{"compound": "H/Si(001)-(2×1) with ε∥ = −1.5%", "system": "neutral Te atom on Si's site, surface cell area 2.29 nm²", "method": "RPBE//r2SCAN+rVV10", "remark": "r2SCAN+rVV10 missed its lab check; includes a rearrangement of the surface", "energy change on moving the atom from the ninth to the third layer, beneath a dimer row [eV]": -0.31}
{"compound": "clean strained-Si (001) surface (2×1, +3.0% in-plane strain)", "system": "neutral Ga atom on Si's site, surface cell area 2.51 nm²", "method": "HSE06-D3(BJ)//r2SCAN+rVV10", "remark": "r2SCAN+rVV10 missed its lab check; a bare dimer is flat rather than buckled in some state; a structure isn't fully relaxed; includes a rearrangement of the surface; its electronic state is in doubt; on this stretched face a flat dimer may be lower; the reference has a trapped carrier, so it depends on that one's depth", "energy change on moving the atom from the ninth to the third layer, beneath a dimer row [eV]": -0.64, "ΔE(9→4) under a dimer row, negative when favorable [eV]": -1.00}